We ran r²SCAN on GaCd₂LiTe₄ (I4̄2m, #121) (at 6 gigapascals) (remark: doubtful: two programs disagree under PBEsol) and found that its birefringence (extraordinary less ordinary index) is 0.042. When ScRbC₂O₆ (R3̄, #148) is calculated with mBEEF (remark: doubtful), the hole mass (harmonic mean over directions) is 3.606 m_e. We ran LDA on Na2K2SSe (P4mm) (remark: doubtful: it includes the strain energy of another functional's geometry) and found that its energy of formation is -0.94 eV/atom. When In₂CuAgTe₄ (I4̄, #82) is calculated with PBEsol (remark: without LO-TO splitting), the top optical phonon is 172 cm-1.